Computed values

1. O vacancy with 2 La substituting for 2 neighboring Hf near the a-HfO₂/a-In₃GaZn₂O₈ interface, z = 0.1 Å into amorphous HfO₂, with z = 0 at interface 1: r2SCAN (remark: one site in one model; the same calculation in HSE06 missed its lab check) +2/0 trap level above the valence band edge of amorphous In₃GaZn₂O₈ 0.11 eV
2. an O vacancy with added N near the interface of amorphous Al2O3 on amorphous In3GaZn2O8, 6.7 Å into the amorphous In3GaZn2O8 from interface 2: HISS (remark: one site in one model; one charge is only metastable; the glass itself may hold the carrier; includes a wider rearrangement of the stack; the same calculation in HSE06 missed its lab check) +1/0 trap level above the valence band edge of amorphous In₃GaZn₂O₈ 3.24 eV